hafnium replacing one cobalt atom in the outermost layer of the (110) surface of CoSi2 terminated by cobalt and silicon, Hf relaxes off the site
functional: RPBE on rescaled rev-vdW-DF2 geometries
remark: the same calculation in rev-vdW-DF2 missed its lab check on pure metals
E_sub (Hf from Hf(s), Co to FM Co(s)): 0.47 eV
E_seg (vs. equivalent site 3.8 Å deep, negative when this site is preferred): -1.72 eV

Mg-substituted wurtzite AlN, 12.5% on cation sites, with 4.17% of N sites vacant to compensate, stress-free, one quasi-random Al42Mg6N46 cell, lowest unconstrained path found for polarization reversal in 48 formula units
functional: DFT (PBEsol)
remark: not checked against measurements
energy barrier to polarisation reversal, ΔEb: 70.5 meV per formula unit

nitrogen dangling bond with two Si neighbours and one Ga neighbour plus an added F atom, near the interface of Si3N4 grown on the polar faces of Al0.25Ga0.75N, 1.3 Å into the amorphous Si3N4 from interface 1, the metal face, (0001), of Al0.25Ga0.75N against Si3N4
functional: HISS
remark: one site in one model; the site was built around H, so may be tight; a lower structure may be missing; the passivant doesn't stay bonded at the defect; the defect moves or rebonds away from this site; not checked against measurements
final-minus-initial energy of the passivation reaction, exchanging atoms with molecular F2, at EF = Ev + Eg/2 of Al0.25Ga0.75N: -1.99 eV
passivation reaction energy (negative if exothermic) from HF, releasing 1/2 H2, Fermi level at mid-gap of Al0.25Ga0.75N: 1.05 eV

Al_i in amorphous As2Se3, charge +3, mean over cells' lowest sites
functional: r2SCAN meta-GGA
remark: a learned potential made the glass; the guest binds to a flaw of the glass in some cells
Al Bader charge: 2.21 e
net spin magnetization: 0.0 μ_B

dissociation of Si3H8* into SiH3SiHSiH3* and H* on the Si-terminated C54 TiSi2(111) surface precovered with 5.9 I atoms/nm², 1.36 nm² cell
functional: harmonic transition-state theory on optB88-vdW//rev-vdW-DF2
remark: the same calculation in rev-vdW-DF2 missed its lab check on clean surfaces' barriers; the surface itself rearranges; the layer rearranges into a higher form than its reference, and a lower one may exist; the layer has a lower arrangement that the search missed
300 °C reverse rate constant per site at unit coverages, log10(k/s⁻¹): 5.1

clean RuO2(110) surface, ordered monolayer of the thiol C4H10S (R-SH → RS* + H*, R = butyl, H* on a surface anion), 5.1 molecules per nm², 2 per cell
functional: rev-vdW-DF2
remark: this kind of calculation missed its lab check; r2SCAN+rVV10's magnetism here may be an artefact; such tilts were far too large; without spin, though the layer may be magnetic
average angle between the molecular tails and the surface normal: 12.5 °

ZrHfO4 in Pc, monoclinic, defect pair of a H interstitial defect and a F substitutional on O, on the O site with 1 Hf + 2 Zr neighbours at a mean 2.11 Å, net spin 1 μB at charge -1 and 0 μB at charge -2
functional: DD-r2SCAN
remark: one charge is never the lowest (negative U); one vibration describes it poorly; such barriers missed their lab check, and real ones can be far lower
ΔEb for electron capture, q = -1 (classical, from potential energy curves along the configuration coordinate): 0.46 eV

a regular Hf-O bond near the interface of amorphous HfO2 on monolayer WSe2, 2.4 Å into the amorphous HfO2 from interface 1, total charge 0, reaction: Hf-O + HF → Hf-F + H-O
functional: HSE06+D3(BJ) + transition-state theory with a kT/h prefactor
remark: one path at one site in one model; not checked against measurements
decadic logarithm of the forward rate constant in 1/s, corrected for zero-point energy, at 125 °C: 0.2
decadic logarithm of the forward rate constant in 1/s, corrected for zero-point energy, at 400 °C: 5.6
log10(k_reverse [s⁻¹]) at 125 °C, incl. ZPE: -2.1
log10(k_reverse [s⁻¹]) at 400 °C, incl. ZPE: 4.2

pristine α-Al2O3(0001), C atom (bonded to 3 H and N; one of 4 alike) of intact adsorbed SiH2(NMe2)2, coverage 0.73 per nm²
functional: r2SCAN on r2SCAN+rVV10 geometries
remark: partly dissociated, with a bond stretched by over 18%; a bond of the surface opens
ground-state Bader charge of C: 0.32 e
Bader charge on core-ionised C, counting the hole's positive charge: -0.78 e
Bader electron gain ΔN of the adsorbate in response to core ionization (overestimates the transferred charge): 0.09
spread of the C 1s initial-state shifts across like atoms (highest minus lowest): 0.07 eV

an extra Re atom in amorphous Pd80Si20, relaxed from the largest voids, mean over sites
functional: r2SCAN meta-GGA
remark: a learned potential made the glass
net Bader charge on Re in the relaxed resting position: 0.28 e
Re Bader volume at the local minimum: 15.6 Å^3
magnetic moment of Re at rest: 0 μ_B
nearest-neighbour distance from Re at its equilibrium position: 2.44 angstrom

Ru(0001) slab with an ordered (2×2) overlayer of O adatoms in threefold hcp positions (¼ monolayer), C atom (bonded to H and 2 C) of intact adsorbed 2,2,6,6-tetramethyl-3,5-heptanedione (enol), coverage 0.57 per nm²
functional: RPBE ΔSCF on r2SCAN+rVV10 geometries
remark: not checked against measurements
core-level C 1s binding-energy shift (relative to C bonded to H and 2 C in gaseous Hthd, after adding the adsorbate-free surface's work function): -0.52 eV

Al2Cu in I4/mcm, tetragonal, random substitution of aluminum by silver, 2.9 per 100 lattice sites, or 4% of the Al sites
functional: LDA on PBEsol geometries
density of states at the Fermi level: 0.35 states/(eV atom)

bare (111)-oriented nickel surface, ordered monolayer of the alcohol C10H5F17O (R-OH → RO* + ½ H2, R = 1H,1H,2H,2H-perfluorodecyl), 2.75 molecules per nm², 1 per cell
functional: rev-vdW-DF2
remark: not checked against measurements
energy of reaction per attached molecule starting from the unfunctionalised substrate and the gas (negative if downhill): -1.21 eV
areal reaction energy ΔE/A (uncoated surface and gas as reference, ΔE < 0 favorable): -3.3 eV/nm²
surface work function prior to functionalisation: 5.36 eV

Rh in Fm-3m, cubic, random substitution of rhodium by arsenic, 2.9 per 100 lattice sites
functional: DFT (PBEsol)
typical spacing from one arsenic atom to the closest other arsenic atom: 4.18 angstrom
typical dNN(As→Rh): 2.62 angstrom
typical spacing from one rhodium atom to the closest other rhodium atom: 2.66 angstrom

the reaction C2H2* → 2 CH* on Ir(100)
functional: optB88-vdW//rev-vdW-DF2
remark: the same calculation in rev-vdW-DF2 missed its lab check
activation barrier relative to the adsorbed reactant: 1.27 eV
apparent activation barrier, referenced to the gas-phase reactant: -2.28 eV

an extra Ag atom in amorphous In2O3, charge +2, mean over cells
functional: r2SCAN meta-GGA
remark: not checked against measurements; a learned potential made the glass; charge or spin leaves the guest in some cells
migration barrier over 10 Å from the lowest-energy site: 2.63 eV